compound & case & functional & remark & average effective coordination number (ECN) of zinc atoms & average bond length around zinc [Å] & average atoms-in-molecules (AIM) charge on zinc [e] & d$_{min}$(Zn–V_O) [Å] & average change in bond vectors far from the dopants [Å] \\
\hline
a free-standing (001) film of 6 cation layers cut from polar orthorhombic (Pca21) ZrO2 & polar axis c, 1×2 cell, with 2 × (OH⁻ added on the positive face and H⁺ added on the negative face), doped with 1 Zn for Zr and 1 O vacancy per 53 Å² cell, dopants in the outermost cation layer at the polarization's negative face & r2SCAN+rVV10 & not checked against measurements & 3.9 & 1.980 & 1.31 & 2.43 & 0.01 \\